{"compound": "Al10Cu2Rh3Pt", "space_group": "Amm2", "method": "DFT (PBEsol)", "average volume per atom [Å³/atom]": 14.0}